Computed values

Ag2InGeS4 (I-4); r2SCAN; electronic density of states at the Fermi level N(E<sub>F</sub>) 0.42 per eV per atom
C<sub>9</sub>H<sub>8</sub>N<sub>4</sub> (P2<sub>1</sub>); r2SCAN+rVV10; hole effective mass along b 1.6 m0
C<sub>6</sub>H<sub>6</sub>NO<sub>6</sub>PZn (P2<sub>1</sub>/m); HSE06; computed smallest valence-to-conduction band separation at the same k-point 4.21 eV; bandgap calculated with spin–orbit coupling (SOC) 4.05 eV
ErZn<sub>12</sub> (I4/mmm); r2SCAN; wavelength at the reflectance minimum 660 nm; reflectivity at the dip 60 %
KGeBr<sub>3</sub> (Pna2<sub>1</sub>); r2SCAN+rVV10; average volume per atom 32.1 Å3/atom
La<sub>2</sub>RuRhP<sub>2</sub>O<sub>2</sub> (P-4m2); r2SCAN; interband contribution to ε<sub>2</sub> at 3 eV 10; interband contribution to ε<sub>2</sub> at 5 eV 4.8
Ni<sub>5</sub>ZnTe (P4/mmm); r2SCAN; average volume per atom 12.9 Å3/atom
Rb<sub>4</sub>AuHCl<sub>2</sub> (P2/m); r2SCAN + spin-orbit coupling; VB spin splitting 0.00 meV; k-linear spin-splitting coefficient of the valence band 0.00 eV Å; SOC-induced conduction-band spin splitting 0.00 meV; linear spin-splitting coefficient of the conduction band 0.00 eV Å
PbBrCl (R-3m); r2SCAN+rVV10; E(VB) − E(VB−1) 0.26 eV
6H-BaTcO3 (P63/mmc); HSE06; computed smallest valence-to-conduction band separation at the same k-point 2.99 eV
Y<sub>4</sub>CuTe<sub>2</sub>Se (P2/m); r2SCAN+rVV10; formation energy -1.36 eV/atom
NaYF<sub>4</sub> (P4/mmm); r2SCAN; energy above the convex hull 19 meV per atom; E<sub>coh</sub> 5.44 eV/atom; theoretical density 3.99 g/cm^3 [lab value: NaYF4 (β, fluorite structure, Fm-3m): density 3.87 g/cm³ (298 K)]
BaZnNiF7 (P21/c); r2SCAN+U; CBM effective mass 12.00 m0
CsPb(CO<sub>3</sub>)<sub>2</sub> (C2/c); r2SCAN; bandgap calculated with spin–orbit coupling (SOC) 0.00 eV
Li2Pd3Ag4 (C2/m); r2SCAN; principal EFG component V<sub>zz</sub> at the Li site 0.06 ×10²¹ V/m²; Li quadrupolar asymmetry parameter η<sub>Q</sub> 0.40; abs(C<sub>Q</sub>) for Li 0.056 MHz; frequency of the uppermost Li NQR line 0.029 MHz
ThRuH<sub>3</sub> (Cmcm); r2SCAN; 6d orbital population per Th atom (occupied states) 2.5; centre of gravity of the occupied Th 6d states with respect to the Fermi energy -4.05 eV; 5f orbital population per Th atom (occupied states) 0.6; centre of gravity of the occupied Th 5f states with respect to the Fermi energy -2.71 eV; 4d orbital population per Ru atom (occupied states) 7.3; centre of gravity of the occupied Ru 4d states with respect to the Fermi energy -2.62 eV
CsLiUF<sub>8</sub> (I-4); r2SCAN; d<sub>NN</sub>(Li–F) 1.92 Å; d<sub>NN</sub>(U–F) 2.10 Å; d<sub>NN</sub>(Cs–F) 2.94 Å
HfCr<sub>2</sub>Al<sub>4</sub> (I4/mmm); r2SCAN; DOS at the Fermi level (SOC included) 0.16 per eV per atom; atomisation energy per atom including spin-orbit effects 4.18 eV/atom
C10H4AgN2S8 (Pnnm); r2SCAN+rVV10; d<sub>NN</sub>(C–H) 1.09 Å; d<sub>NN</sub>(C–N) 1.17 Å; d<sub>NN</sub>(C–C) 1.36 Å; d<sub>NN</sub>(C–S) 1.72 Å; d<sub>NN</sub>(Ag–C) 2.05 Å
CrTiSbO<sub>6</sub> (P4<sub>2</sub>nm); r2SCAN+U; splitting between the top valence band and the next same-spin band 0.00 eV
Mg4Pd5Sn (P4/mmm); r2SCAN; elastic stiffness constant C<sub>11</sub> 115 GPa; elastic stiffness constant C<sub>12</sub> 109 GPa; elastic stiffness constant C<sub>13</sub> 91.5 GPa; elastic stiffness constant C<sub>33</sub> 151 GPa; elastic stiffness constant C<sub>44</sub> 48.9 GPa; elastic stiffness constant C<sub>66</sub> 58.1 GPa
PtAuSe4 (C2/m); r2SCAN+rVV10; electronic density of states at the Fermi level N(E<sub>F</sub>) 0.32 per eV per atom
Ba<sub>2</sub>AgAu (Pmc2<sub>1</sub>); r2SCAN; Bader partial charge averaged over Ba sites 1.14 e; Bader partial charge averaged over Ag sites -0.97 e; Bader partial charge averaged over Au sites -1.31 e
NaH<sub>6</sub>TeO<sub>6</sub>F (R3); r2SCAN+rVV10; 300 K effective density of valence-band states N<sub>V</sub> 3.2e+21 cm⁻³; E(VB) − E(VB−1) 0.02 eV